Calculated properties

Formula & Case & Method & Length of its H-N bond to the surface (before the kick) [Å] & Bader charge of the kicked H (before the kick) [e] & Mean Bader charge of the N bonded to it (before the kick) [e] \\
\hline
initially bare β-Si3N4(10-10), then modified (added HF: 0.8 per nm²) & recoil ejection of H from the surface, primary knock-on atom H, 1.33 Å deeper than the outermost atom, 1 H–N bond to the slab, directed along the normal toward vacuum, 1.32 nm² cell, 0 K & r2SCAN meta-GGA & 1.02 & 0.49 & -2.00 \\